Simulation summary

r²SCAN+rVV10 predicts that Hg7Cd24ZnSe32 (P-43m) has a net moment of 0.0 μB per atom.

r²SCAN+rVV10 predicts that Ni$_{6}$Zn$_{2}$B (nickel zinc boride) (Fm$\bar{3}$m) has an energy of formation of -0.2 eV per atom.

r2SCAN gives the (001) surface of Hf2Pd2Au (Cmcm) (remark: perhaps lowered by a distortion) a surface energy of 1.6 J/m².

r²SCAN+rVV10 gives the MgIn$_{2}$GeN$_{4}$ (112) surface (I$\bar{4}$2m) (remark: may be polar) a surface energy of 2.3 J/m².

r2SCAN predicts that Ag$_{2}$Zn$_{2}$Al intermetallic (C2/c) has a density of 7.97 g/cm³, an energy above competing phases of 13 meV/atom, a cohesive energy of 2.49 eV/atom and a states at Fermi level of 0.22 per eV per atom.

r²SCAN+rVV10 predicts that orthorhombic Nd$_{2}$S$_{3}$ has a volume of 24 Å³ per atom.

a learned potential, on slabs that it relaxed and DFT didn't predicts that Fe$_{2}$Co$_{2}$Al$_{7}$ intermetallic (I4/mmm) has a mean surface energy of the equilibrium shape, from slabs that a learned potential relaxed and DFT didn't of 1.97 J/m², a share of the equilibrium shape on its main form of face, from slabs that a learned potential relaxed and DFT didn't of 35 %, a flatness of the equilibrium shape, from slabs that a learned potential relaxed and DFT didn't of 1.16, an elongation of the equilibrium shape, from slabs that a learned potential relaxed and DFT didn't of 1 and a sphericity of the equilibrium shape, from slabs that a learned potential relaxed and DFT didn't of 0.93.

r2SCAN predicts that the (001) face of Ca$_{2}$CuGe (calcium copper germanide) (Amm2) has a surface energy of 0.6 J/m².

r2SCAN gives CsPd2F5 (Imma) a bulk modulus of 40 GPa.

PBEsol, at the ground state's structure predicts that La$_{2}$O$_{2}$(O$_{2}$) (C2/m) has an estimated depth of Ce³⁺'s 5d level below the conduction band of 0.14 eV.

In the lab, Sr3AlSb3 (Cmce) shows a band gap of 0.7 eV. DD-RSH-CAM with spin-orbit coupling predicts that Sr$_{3}$AlSb$_{3}$ (strontium aluminum antimonide) (Cmce) has a calculated band gap of 0.9 eV.

r2SCAN gives Pd$_{3}$Tl$_{2}$P (palladium thallium phosphide) (Cmcm) a bulk modulus of 102 GPa.

the study of adsorption in HSE06 (starting from r²SCAN's structures) gives the B1 ZrN (100) surface an adsorption energy of CO by HSE06 of -0.885 eV.

In the lab, Ga2Te3 (F-43m) shows a band gap of 1.3 eV. HSE06 predicts that Ga$_{2}$Te$_{3}$ (gallium telluride) (Cc) has a calculated band gap of 1.4 eV.

the study of a defect (r²SCAN+rVV10, against HSE06's band edges) gives interstitial Al in AgIn3As2Te2 (P-4m2) a defect's formation energy in mid-gap, under the growth that favours it of 2.39 eV and an interstitial's formation energy in mid-gap, from its element of 1.44 eV.

r²SCAN+U predicts that the Sr$_{16}$Co$_{7}$InNb$_{8}$O$_{48}$ (111) surface (Fm$\bar{3}$m) (spin polarization neglected) has a surface energy of 1.8 J/m².

r²SCAN+rVV10 gives Sb$_{2}$Se (P$\bar{3}$m1) a density of 6.14 g/cm³, an energy above competing phases of 19 meV/atom, a cohesive energy of 2.89 eV/atom and a states at Fermi level of 0.04 per eV per atom.

r²SCAN+rVV10 predicts that the Ga$_{3}$SbTe$_{3}$ (511) surface (Cm) has a surface energy of 0.5 J/m².

r²SCAN+U+rVV10 predicts that schafarzikite-type NiSb$_{2}$O$_{4}$ has a net moment of 0.0 μB per atom.

r2SCAN predicts that the Ta$_{4}$Nb$_{8}$O$_{28}$ClF$_{3}$ (021) surface (Cmmm) has a surface energy of 0.6 J/m².

r2SCAN predicts that the (010) face of Nb$_{3}$WMo$_{6}$ intermetallic (P2$_{1}$/m) has a surface energy of 2.9 J/m².

HSE06 predicts that BaGe$_{4}$O$_{9}$ (P321) has a net moment of 0.0 μB per atom.

r2SCAN gives (NH$_{4}$)$_{2}$NaInF$_{6}$ (Fm$\bar{3}$m) a volume of 9 Å³ per atom.

PBE0 predicts that Ba$_{7}$Ca(O$_{2}$)$_{8}$ (Cm) has a calculated band gap of 4.8 eV.

r²SCAN+U gives Cu$_{8}$Mn$_{7}$FeO$_{16}$ (copper manganese iron oxide) (P$\bar{1}$) an energy of formation of -1.5 eV per atom.

HSE06 gives YAuO$_{2}$ (yttrium gold oxide) (P6$_{3}$/mmc) (remark: with spin-orbit coupling) an energy above competing phases of 46 meV/atom.

r2SCAN predicts that the (111) face of ErTl$_{7}$ intermetallic (Fm$\bar{3}$m) (remark: on the ErTl3 side of (111), next to Er) has an energy of NH3's fragments side by side in r2SCAN of -0.28 eV.

HSE06 predicts that Zr$_{7}$ReO$_{16}$ (zirconium rhenium oxide) (P1) has a calculated band gap of 3.1 eV.

r²SCAN+U, scaled to measurement predicts that MgCdBr4 (R-3m) (ion: Mn2+) has an energy of Mn²⁺'s emission from r2SCAN+U of 1.877 eV.

r2SCAN predicts that Pd$_{5}$Cu$_{2}$Au$_{5}$ intermetallic (C2/m) has a surface energy of the lowest termination of the easiest face of 1.13 J/m² and a work function of the lowest termination of the easiest face of 5.29 eV.

HSE06 gives orthorhombic MgGeN$_{2}$ (Pna2$_{1}$) a bulk modulus in HSE06 of 165 GPa, a shear modulus in HSE06 of 94 GPa and a Young's modulus in HSE06 of 236 GPa.

r²SCAN+rVV10 predicts that the (105) face of MgZrN$_{2}$ (magnesium zirconium nitride) (I4$_{1}$/amd) has a surface energy of 1.9 J/m².